Computed values

With rev-vdW-DF2, we obtain for an ordered monolayer of the phosphonic acid C18H39O3P (R-PO(OH)2 → RPO3H* + H*, R = octadecyl, H* on a surface anion) on pristine GaN(10-10) (2.43 molecules per nm², 2 per cell) (remark: protons moved, so the layer isn't quite the equation's product) a tail gauche bond count of 0 per cell, an average number of molecule–surface bonds of 2 per molecule and a mean bonding distance between oxygen in the molecule and gallium in the surface of 1.85 angstrom. Calculations on an ordered monolayer of the sulfonic acid C4H10O3S (R-SO3H → RSO3* + H*, R = butyl, H* on a surface anion) on bare rutile TiO2(110) (2.61 molecules per nm², 1 per cell) with rev-vdW-DF2 (remark: sensitive to the slab's thickness) yield a tail gauche bond count of 0 per cell, an average number of molecule–surface bonds of 2 per molecule and a mean bonding distance between oxygen in the molecule and titanium in the surface of 2.14 angstrom. Calculations on an ordered monolayer of the thiol C11H25NS (R-SH → RS* + ½ H2, R = 11-aminoundecyl) on bare Pt(111) (4.28 molecules per nm², 2 per cell) with rev-vdW-DF2 yield a tail gauche bond count of 0 per cell, an average number of molecule–surface bonds of 2 per molecule and a mean bonding distance between sulfur in the molecule and platinum in the surface of 2.32 angstrom. Calculations on an ordered monolayer of the alkyne C6H10 (R-C≡CH → RCC* + ½ H2, R = butyl) on bare Ir(111) (5.24 molecules per nm², 1 per cell) with rev-vdW-DF2 yield a tail gauche bond count of 0 per cell, an average number of molecule–surface bonds of 4 per molecule and a mean bonding distance between carbon in the molecule and iridium in the surface of 2.08 angstrom. With rev-vdW-DF2, we obtain for an ordered monolayer of the amine C10H6F17N (R-NH2 → RNH2*, R = 1H,1H,2H,2H-perfluorodecyl) on clean tantalum (110) surface (2.61 molecules per nm², 1 per cell) a tail gauche bond count of 0 per cell, an average number of molecule–surface bonds of 1 per molecule and a bond distance between the adsorbate N and the surface Ta of 2.34 angstrom. Calculations on an ordered monolayer of the alcohol C10H5F17O (R-OH → RO* + ½ H2, R = 1H,1H,2H,2H-perfluorodecyl) on clean rhodium (111) surface (2.68 molecules per nm², 1 per cell) with rev-vdW-DF2 yield a tail gauche bond count of 0 per cell, an average number of molecule–surface bonds of 3 per molecule and a mean bonding distance between oxygen in the molecule and rhodium in the surface of 2.16 angstrom. With rev-vdW-DF2, we obtain for an ordered monolayer of the carboxylic acid C7H5F9O2 (R-COOH → RCOO* + H*, R = 1H,1H,2H,2H-perfluorohexyl, H* on a surface anion) on adsorbate-free wurtzite-structure ZnO(10-10) (1.99 molecules per nm², 1 per cell) a tail gauche bond count of 0 per cell, an average number of molecule–surface bonds of 2 per molecule and a mean bonding distance between oxygen in the molecule and zinc in the surface of 2.01 angstrom. With rev-vdW-DF2, we obtain for an ordered monolayer of the thiol C8H18S (R-SH → RS* + ½ H2, R = octyl) on unpassivated θ-TaN(0001), Ta-terminated (5.38 molecules per nm², 2 per cell) a tail gauche bond count of 0 per cell, an average number of molecule–surface bonds of 3 per molecule and a mean bonding distance between sulfur in the molecule and tantalum in the surface of 2.52 angstrom. With rev-vdW-DF2, we obtain for an ordered monolayer of the carboxylic acid C19H38O2 (R-COOH → RCOO* + ½ H2, R = octadecyl) on bare Co(0001) (5.44 molecules per nm², 2 per cell) a tail gauche bond count of 0 per cell, an average number of molecule–surface bonds of 2 per molecule and a mean bonding distance between oxygen in the molecule and cobalt in the surface of 1.98 angstrom.